Computed values

bare W(110) vs. a-SiO2 (4.1 OH/nm²), initial uptake of HfI4 after the inhibitor acetic acid (100 Pa; a layer with a one-molecule gap in each cell wherever it stays), 10 Pa precursor partial pressure
functional: transition-state theory on optB88-vdW//r2SCAN+rVV10 (no better than guessing on published processes)
remark: r2SCAN+rVV10 missed its lab check on sticking probabilities; first steps on ideal surfaces, not a film's selectivity; one patch of a glass that a learned potential made; the limits are for a further step that takes 1 s or no time; the reference surface relaxed to a lower form; the slab has a lower form; this approach missed its lab check on selectivity; uptake on SiO2 may be too high; uptake on W(110) is rough
lower bound on the base-10 logarithm of the uptake rate on W(110) relative to SiO2 at 150 °C: -30.3
log10(uptake rate on W(110) / uptake rate on SiO2) at 150 °C, upper limit: -18.9